InGaZnO$_4$ (amorphous, low density, 5.53 g/cm³), Zn atom (bonded to 4 O; 3.10 Å from the defect) at interstitial H (charge +1; as a hydroxyl; nearest metals In at 2.6 Å, In at 2.6 Å, Ga at 2.8 Å, Zn at 3.1 Å and In at 3.1 Å); LAK on r²SCAN geometries (remark: such values missed their lab check; a learned potential made the glass; includes a lasting rearrangement of the glass); ⁶⁷Zn NMR quadrupolar coupling parameter C_Q 24.6 MHz
(101) surface of α-cristobalite SiO$_2$ bearing 2.4 trimethylsiloxy and 2.4 OH groups per square nanometer, F atom (bonded to Si of the surface) of reacted F2 (split into F (on Si) and CH3F (with CH3 from the slab, with no bond to the surface)), surface coverage 0.61 nm⁻²; HSE06 ΔSCF on r²SCAN+rVV10 geometries (remark: not checked against measurements; one of several forms of this termination; other products may be lower); F 1s CLS vs. F-bonded F in gas-phase F$_2$ -5.55 eV
gaseous SnH2Me, name: dihydrido(methyl)tin; ωB97M-V//ωB97X-D3(BJ); contribution of tin 5p atomic orbitals to the molecular orbital that loses an electron on vertical ionization 69 %; contribution of tin 5s atomic orbitals to the molecular orbital that loses an electron on vertical ionization 12 %; contribution of hydrogen 1s atomic orbitals to the molecular orbital that loses an electron on vertical ionization 10 %; contribution of carbon 2p atomic orbitals to the molecular orbital that loses an electron on vertical ionization 5 %; hole-orbital RMS radius (vertical ionisation) 1.8 Å
gas-phase dissociative electron attachment e⁻ + PHEt → PEt + H⁻; B2GP-PLYP-D3(BJ)//ωB97X-D3(BJ) (remark: not checked against measurements); minimum energy thermochemically required for the reaction at 0 K 2.63 eV